First-principles data

At the r2SCAN+U level, rhombohedral CaMn(SeO₄)₂ [R3̄, no. 148] shows a magnetisation μ_0M of 0.39 T.